Simulation summary

r2SCAN+rVV10 gives IrTeSe4 (space group C2/m) an interlayer spacing in the crystal of 5.39 Å and a minimum interlayer atom–atom distance of 3.17 Å.